First-principles data

O/Ni_2ML/Co(0001) (+1.5% strain); HSE06; O adsorption energy at 1/4 ML coverage -2.07 eV; ΔΦ at 1/4 ML 1.28 eV
oxygen on a monolayer of Pd on Rh(111); the mean of r2SCAN and BEEF-vdW; O adsorption energy at 1/4 ML coverage -0.982 eV; ΔE_ads(O, 1/4 → 1/2 ML) -0.264 eV; incremental adsorption energy of O from 1/2 to 1 ML coverage 1.03 eV; ΔΦ at 1/4 ML 0.86 eV; perpendicular stretch frequency ν⊥ of O adatoms at 1/4 ML 460 1/cm; energy change ΔE for reversing the order of the top two layers beneath an oxygen adlayer -0.15 eV per atom